Calculated properties

With r2SCAN-D4//rev-vdW-DF2, we obtain for the sublimation 1/2 Zn2(C5Me5)2(s) → ZnC10H15(g) (P-1 molecular crystal with 2 formula units in the primitive unit cell) (remark: the same calculation in rev-vdW-DF2 missed its lab check on differences between like compounds) an electronic energy change on sublimation (no vibrational terms) of 210.5 kJ mol⁻¹ and a molar sublimation enthalpy Δ_subH_m(298 K) of 204.7 kJ mol⁻¹. With rev-vdW-DF2, we obtain for the sublimation 1/2 Zr2(acac)2(OiPr)6(s) → ZrC14H28O5(g) (molecular crystal, space group P-1, 1 formula unit per primitive cell) (remark: this method missed its lab check on differences between like compounds; the volume may be wrong, to judge by measurements; this functional's sublimation energies depend on the pseudopotentials) an electronic energy change on sublimation (no vibrational terms) of 174.5 kJ mol⁻¹ and a molar sublimation enthalpy Δ_subH_m(298 K) of 171.0 kJ mol⁻¹. With rev-vdW-DF2, we obtain for solid Sc(C5HMe4)2(BH4) (C5HMe4 has SMILES Cc1c(C)c(C)[cH-]c1C) (P21/c molecular crystal with 4 formula units in the primitive unit cell) (remark: this method missed its lab check on differences between like compounds; this functional's sublimation energies depend on the pseudopotentials) an electronic energy change on sublimation (no vibrational terms) of 133.3 kJ mol⁻¹, a ΔH_subl at 298 K (est., static energy less 2RT) of 128.4 kJ mol⁻¹, an E_coh (relative to isolated molecules at the in-crystal geometry) of 137.4 kJ mol⁻¹ and an energy change upon gas-phase geometry optimization of a molecule extracted from the crystal of -4.1 kJ mol⁻¹. Calculations on solid Zr(C8H9)(C7H7) (C8H9 has SMILES C=CCc1ccc[cH-]1, C7H7 has SMILES C1=CC=C[CH-]C=C1) (molecular solid with P21/c symmetry, 4-formula-unit primitive cell, idealized ordered version of a disordered crystal) with rev-vdW-DF2 (remark: this method missed its lab check on differences between like compounds; this functional's sublimation energies depend on the pseudopotentials) yield an electronic energy change on sublimation (no vibrational terms) of 112.9 kJ mol⁻¹, a ΔH_subl at 298 K (est., static energy less 2RT) of 107.9 kJ mol⁻¹, an E_coh (relative to isolated molecules at the in-crystal geometry) of 118.3 kJ mol⁻¹ and an energy change upon gas-phase geometry optimization of a molecule extracted from the crystal of -5.4 kJ mol⁻¹. With r2SCAN-D4//rev-vdW-DF2, we obtain for solid Ru(C13H19)2 (C13H19 has SMILES C=C(C)[CH-]C1=CCC2CC1C2(C)C) (molecular crystal, space group P21, 2 formula units per primitive cell, hypothetical packing copied from the Fe analogue) (remark: the same calculation in rev-vdW-DF2 missed its lab check on differences between like compounds) an electronic energy change on sublimation (no vibrational terms) of 117.3 kJ mol⁻¹, a ΔH_subl at 298 K (est., static energy less 2RT) of 112.3 kJ mol⁻¹ and a dispersion component (D4) of the static energy of sublimation of 88.2 kJ mol⁻¹. Calculations on solid C16H48O2Si8 (SMILES C[Si](C)(C)O[Si]1(C)[Si](C)(C)[Si](C)(C)[Si](C)(O[Si](C)(C)C)[Si](C)(C)[Si]1(C)C) (P21/c molecular crystal with 2 formula units in the primitive unit cell) with r2SCAN-D4//rev-vdW-DF2 (remark: the same calculation in rev-vdW-DF2 missed its lab check on differences between like compounds) yield an electronic energy change on sublimation (no vibrational terms) of 116.3 kJ mol⁻¹, a ΔH_subl at 298 K (est., static energy less 2RT) of 111.4 kJ mol⁻¹ and a dispersion component (D4) of the static energy of sublimation of 92.2 kJ mol⁻¹. With rev-vdW-DF2, we obtain for the sublimation Cu2(iPr-guan)2(s) → Cu2(iPr-guan)2(g) (molecular crystal, space group C2221, 2 formula units per primitive cell) (remark: this method missed its lab check on differences between like compounds; this functional's sublimation energies depend on the pseudopotentials) an electronic energy change on sublimation (no vibrational terms) of 128.2 kJ mol⁻¹, a molar sublimation enthalpy Δ_subH_m(298 K) of 124.7 kJ mol⁻¹, an E_coh (relative to isolated molecules at the in-crystal geometry) of 135.1 kJ mol⁻¹ and an energy change upon gas-phase geometry optimization of a molecule extracted from the crystal of -6.9 kJ mol⁻¹. With rev-vdW-DF2, we obtain for solid Yb(C5H5)3 (molecular crystal, space group P212121, 4 formula units per primitive cell) (remark: this method missed its lab check on differences between like compounds; this functional's sublimation energies depend on the pseudopotentials) an electronic energy change on sublimation (no vibrational terms) of 121.1 kJ mol⁻¹, a molar sublimation enthalpy Δ_subH_m(298 K) of 115.5 kJ mol⁻¹, an E_coh (relative to isolated molecules at the in-crystal geometry) of 124.7 kJ mol⁻¹ and an energy change upon gas-phase geometry optimization of a molecule extracted from the crystal of -3.5 kJ mol⁻¹. Calculations on solid Ru(C7H4BrO2)(acac)2 (C7H4BrO2 has SMILES O=c1ccc(Br)ccc1[O-]) (molecular crystal, space group P21, 2 formula units per primitive cell) with r2SCAN-D4//rev-vdW-DF2 (remark: the same calculation in rev-vdW-DF2 missed its lab check on differences between like compounds) yield an electronic energy change on sublimation (no vibrational terms) of 156.5 kJ mol⁻¹, a ΔH_subl at 298 K (est., static energy less 2RT) of 151.6 kJ mol⁻¹ and a dispersion component (D4) of the static energy of sublimation of 93.1 kJ mol⁻¹. With PBE0-D4//rev-vdW-DF2, we obtain for solid Al(C19H36N3)Cl2 (C19H36N3 has SMILES CC(C)N(C(=NC1CCCCC1)[N-]C1CCCCC1)C(C)C) (molecular crystal, space group C2/c, 2 formula units per primitive cell) (remark: the same calculation in rev-vdW-DF2 missed its lab check on differences between like compounds) an electronic energy change on sublimation (no vibrational terms) of 134.4 kJ mol⁻¹, a ΔH_subl at 298 K (est., static energy less 2RT) of 129.5 kJ mol⁻¹ and a dispersion component (D4) of the static energy of sublimation of 132.6 kJ mol⁻¹. With r2SCAN+rVV10//rev-vdW-DF2, we obtain for the sublimation 1/2 Y2(C5H4Me)4(OiPr)2(s) → YC15H21O(g) (P21/c molecular crystal with 2 formula units in the primitive unit cell) (remark: the same calculation in rev-vdW-DF2 missed its lab check on differences between like compounds) an electronic energy change on sublimation (no vibrational terms) of 208.0 kJ mol⁻¹ and a ΔH_subl at 298 K (est., static energy less 2RT) of 203.0 kJ mol⁻¹. Calculations on the sublimation of ZnCl2 (framework structure, space group P21/c, 12 formula units per primitive cell) with r2SCAN-D4//rev-vdW-DF2 (remark: the same calculation in rev-vdW-DF2 missed its lab check on differences between like compounds) yield an electronic energy change on sublimation (no vibrational terms) of 148.1 kJ mol⁻¹, a molar sublimation enthalpy Δ_subH_m(298 K) of 144.6 kJ mol⁻¹ and a dispersion component (D4) of the static energy of sublimation of 21.6 kJ mol⁻¹. With PBE0-D4//rev-vdW-DF2, we obtain for solid Ga(C12H22N3)H2 (C12H22N3 has SMILES CN(C)Cc1ccc(CNC(C)(C)C)[n-]1) (molecular crystal, SG C2/c, 4 f.u./primitive cell, hypothetical packing modeled on the Al analog) (remark: the same calculation in rev-vdW-DF2 missed its lab check on differences between like compounds) an electronic energy change on sublimation (no vibrational terms) of 117.1 kJ mol⁻¹, a ΔH_subl at 298 K (est., static energy less 2RT) of 112.2 kJ mol⁻¹ and a dispersion component (D4) of the static energy of sublimation of 109.5 kJ mol⁻¹. With PBE0-D4//rev-vdW-DF2, we obtain for solid SbBr3 (molecular crystal, space group Pnma) (remark: the same calculation in rev-vdW-DF2 missed its lab check on differences between like compounds; the crystal's bond lengths may be wrong, to judge by measurements) an electronic energy change on sublimation (no vibrational terms) of 86.3 kJ mol⁻¹, a molar sublimation enthalpy Δ_subH_m(298 K) of 81.4 kJ mol⁻¹ and a dispersion component (D4) of the static energy of sublimation of 89.1 kJ mol⁻¹. With r2SCAN-D4//rev-vdW-DF2, we obtain for the sublimation 1/2 Al2(C6H9F3NO)2(Me)4(s) → AlC8F3H15NO(g) (C6H9F3NO has SMILES CC(C)(C)N=C([O-])C(F)(F)F) (molecular solid with P21/c symmetry, 2-formula-unit primitive cell, idealized ordered version of a disordered crystal) (remark: the same calculation in rev-vdW-DF2 missed its lab check on differences between like compounds) an electronic energy change on sublimation (no vibrational terms) of 90.4 kJ mol⁻¹ and a ΔH_subl at 298 K (est., static energy less 2RT) of 85.5 kJ mol⁻¹. With rev-vdW-DF2, we obtain for the solid form of Ga(C2H7N)H3 containing the C2H7N moiety (SMILES CNC) (C2/c molecular crystal with 4 formula units in the primitive unit cell) (remark: this method missed its lab check on differences between like compounds; this functional's sublimation energies depend on the pseudopotentials) an electronic energy change on sublimation (no vibrational terms) of 73.9 kJ mol⁻¹, a molar sublimation enthalpy Δ_subH_m(298 K) of 69.3 kJ mol⁻¹, an E_coh (relative to isolated molecules at the in-crystal geometry) of 76.1 kJ mol⁻¹ and an energy change upon gas-phase geometry optimization of a molecule extracted from the crystal of -2.2 kJ mol⁻¹. With r2SCAN+rVV10//rev-vdW-DF2, we obtain for bulk crystalline aluminum acetylacetonate [Al(acac)3] (P21/c molecular crystal with 4 formula units in the primitive unit cell) (remark: the same calculation in rev-vdW-DF2 missed its lab check on differences between like compounds) an electronic energy change on sublimation (no vibrational terms) of 147.7 kJ mol⁻¹ and a molar sublimation enthalpy Δ_subH_m(298 K) of 142.6 kJ mol⁻¹. With PBE0-D4//rev-vdW-DF2, we obtain for solid Nd(C12H22NO2)3 (C12H22NO2 has SMILES CCC(C=C([O-])C(C)(C)C)=NCCOC) (P-1 molecular crystal with 2 formula units in the primitive unit cell) (remark: the same calculation in rev-vdW-DF2 missed its lab check on differences between like compounds) an electronic energy change on sublimation (no vibrational terms) of 148.1 kJ mol⁻¹, a ΔH_subl at 298 K (est., static energy less 2RT) of 143.1 kJ mol⁻¹ and a dispersion component (D4) of the static energy of sublimation of 186.1 kJ mol⁻¹. With rev-vdW-DF2, we obtain for the sublimation 1/2 Al2(NHtBu)2(NMe2)4(s) → AlC8H22N3(g) (P21/c molecular crystal with 2 formula units in the primitive unit cell) (remark: this method missed its lab check on differences between like compounds; this functional's sublimation energies depend on the pseudopotentials) an electronic energy change on sublimation (no vibrational terms) of 186.7 kJ mol⁻¹ and a ΔH_subl at 298 K (est., static energy less 2RT) of 181.7 kJ mol⁻¹. Calculations on the sublimation 1/4 Cu4(hmds)4(s) → CuC6H18NSi2(g) (molecular crystal, space group P2/c, 2 formula units per primitive cell) with rev-vdW-DF2 (remark: this method missed its lab check on differences between like compounds; this functional's sublimation energies depend on the pseudopotentials) yield an electronic energy change on sublimation (no vibrational terms) of 278.8 kJ mol⁻¹ and a ΔH_subl at 298 K (est., static energy less 2RT) of 273.8 kJ mol⁻¹. With r2SCAN-D4//rev-vdW-DF2, we obtain for the sublimation In2(C8H18As)2(Et)4(s) → In2(C8H18As)2(Et)4(g) (C8H18As has SMILES CC(C)(C)[As-]C(C)(C)C) (P2/c molecular crystal with 2 formula units in the primitive unit cell) (remark: the same calculation in rev-vdW-DF2 missed its lab check on differences between like compounds) an electronic energy change on sublimation (no vibrational terms) of 137.7 kJ mol⁻¹, a ΔH_subl at 298 K (est., static energy less 2RT) of 132.7 kJ mol⁻¹ and a dispersion component (D4) of the static energy of sublimation of 99.2 kJ mol⁻¹. With r2SCAN+rVV10//rev-vdW-DF2, we obtain for solid Zn(C11H22N2PS2)2 (C11H22N2PS2 has SMILES CC(C)P([S-])(=NC(=S)N1CCCC1)C(C)C) (molecular solid with P21/c symmetry, 4-formula-unit primitive cell, idealized ordered version of a disordered crystal) (remark: the same calculation in rev-vdW-DF2 missed its lab check on differences between like compounds) an electronic energy change on sublimation (no vibrational terms) of 211.1 kJ mol⁻¹ and a ΔH_subl at 298 K (est., static energy less 2RT) of 206.1 kJ mol⁻¹. With r2SCAN-D4//rev-vdW-DF2, we obtain for the sublimation of W2Cl10 (molecular crystal, SG P-1, 1 f.u./primitive cell, hypothetical structure modeled on the Mo analog) (remark: the same calculation in rev-vdW-DF2 missed its lab check on differences between like compounds; the crystal's electronic state is unsure) an electronic energy change on sublimation (no vibrational terms) of 111.0 kJ mol⁻¹, a molar sublimation enthalpy Δ_subH_m(298 K) of 106.1 kJ mol⁻¹ and a dispersion component (D4) of the static energy of sublimation of 76.7 kJ mol⁻¹. With r2SCAN+rVV10//rev-vdW-DF2, we obtain for the SiCl4 crystal (molecular crystal, SG P21/c, 4 f.u./primitive cell, hypothetical packing modeled on the Ge analog) (remark: the same calculation in rev-vdW-DF2 missed its lab check on differences between like compounds) an electronic energy change on sublimation (no vibrational terms) of 48.5 kJ mol⁻¹ and a molar sublimation enthalpy Δ_subH_m(298 K) of 43.5 kJ mol⁻¹. With rev-vdW-DF2, we obtain for the sublimation Al2(C7H17N2)2H4(s) → Al2(C7H17N2)2H4(g) (C7H17N2 has SMILES CN(C)CC(C)(C)C[NH-]) (molecular crystal, SG P21/c, 2 f.u./primitive cell, hypothetical packing modeled on the Ga analog) (remark: this method missed its lab check on differences between like compounds; this functional's sublimation energies depend on the pseudopotentials) an electronic energy change on sublimation (no vibrational terms) of 106.5 kJ mol⁻¹, a ΔH_subl at 298 K (est., static energy less 2RT) of 101.5 kJ mol⁻¹, an E_coh (relative to isolated molecules at the in-crystal geometry) of 149.9 kJ mol⁻¹ and an energy change upon gas-phase geometry optimization of a molecule extracted from the crystal of -43.5 kJ mol⁻¹. Calculations on the sublimation Cu2(C5H10NSe2)4(s) → Cu2(C5H10NSe2)4(g) (C5H10NSe2 has SMILES CCN(CC)C(=[Se])[Se-]) (P21/c molecular crystal with 2 formula units in the primitive unit cell) with rev-vdW-DF2 (remark: this method missed its lab check on differences between like compounds; this functional's sublimation energies depend on the pseudopotentials) yield an electronic energy change on sublimation (no vibrational terms) of 270.9 kJ mol⁻¹, a ΔH_subl at 298 K (est., static energy less 2RT) of 266.0 kJ mol⁻¹, an E_coh (relative to isolated molecules at the in-crystal geometry) of 282.4 kJ mol⁻¹ and an energy change upon gas-phase geometry optimization of a molecule extracted from the crystal of -11.5 kJ mol⁻¹. With r2SCAN+rVV10//rev-vdW-DF2, we obtain for the Zr(NO3)4 crystal (molecular crystal, SG P21/c, 4 f.u./primitive cell, hypothetical packing modeled on the Ti analog) (remark: the same calculation in rev-vdW-DF2 missed its lab check on differences between like compounds) an electronic energy change on sublimation (no vibrational terms) of 102.7 kJ mol⁻¹ and a molar sublimation enthalpy Δ_subH_m(298 K) of 97.3 kJ mol⁻¹. With r2SCAN-D4//rev-vdW-DF2, we obtain for solid Ti(C15H28N3)(NMe2)3 (C15H28N3 has SMILES CN(C)C(=NC1CCCCC1)[N-]C1CCCCC1) (molecular crystal, space group P21/c, 4 formula units per primitive cell) (remark: the same calculation in rev-vdW-DF2 missed its lab check on differences between like compounds) an electronic energy change on sublimation (no vibrational terms) of 124.9 kJ mol⁻¹, a molar sublimation enthalpy Δ_subH_m(298 K) of 121.3 kJ mol⁻¹ and a dispersion component (D4) of the static energy of sublimation of 90.7 kJ mol⁻¹. With r2SCAN-D4//rev-vdW-DF2, we obtain for the sublimation Be(BH4)2(s) → Be(BH4)2(g) (chain structure, space group I41cd, 8 formula units per primitive cell) (remark: the same calculation in rev-vdW-DF2 missed its lab check on differences between like compounds) an electronic energy change on sublimation (no vibrational terms) of 76.8 kJ mol⁻¹, a molar sublimation enthalpy Δ_subH_m(298 K) of 70.5 kJ mol⁻¹ and a dispersion component (D4) of the static energy of sublimation of 18.2 kJ mol⁻¹. Calculations on solid Ga(C14H28NSi3)(Et)2 (C14H28NSi3 has SMILES C[Si](C)(C)[C-]([Si](C)(C)C)[Si](C)(C)c1ccccn1) (molecular crystal, SG P-1, 2 f.u./primitive cell, hypothetical packing modeled on the Al analog) with r2SCAN-D4//rev-vdW-DF2 (remark: the same calculation in rev-vdW-DF2 missed its lab check on differences between like compounds) yield an electronic energy change on sublimation (no vibrational terms) of 122.8 kJ mol⁻¹, a ΔH_subl at 298 K (est., static energy less 2RT) of 117.8 kJ mol⁻¹ and a dispersion component (D4) of the static energy of sublimation of 84.8 kJ mol⁻¹. With rev-vdW-DF2, we obtain for solid Rh(C16H27)(C2H4)2 (C16H27 has SMILES Cc1c(C(C)C)c(C(C)C)[c-](C)c1C(C)C) (P21/c molecular crystal with 4 formula units in the primitive unit cell) (remark: this method missed its lab check on differences between like compounds; this functional's sublimation energies depend on the pseudopotentials) an electronic energy change on sublimation (no vibrational terms) of 115.4 kJ mol⁻¹, a ΔH_subl at 298 K (est., static energy less 2RT) of 110.4 kJ mol⁻¹, an E_coh (relative to isolated molecules at the in-crystal geometry) of 120.9 kJ mol⁻¹ and an energy change upon gas-phase geometry optimization of a molecule extracted from the crystal of -5.5 kJ mol⁻¹. Calculations on solid Al(py)Cl3 (molecular crystal, SG P21/c, 4 f.u./primitive cell, hypothetical packing modeled on the Ga analog) with r2SCAN+rVV10//rev-vdW-DF2 (remark: the same calculation in rev-vdW-DF2 missed its lab check on differences between like compounds) yield an electronic energy change on sublimation (no vibrational terms) of 117.0 kJ mol⁻¹ and a ΔH_subl at 298 K (est., static energy less 2RT) of 112.0 kJ mol⁻¹.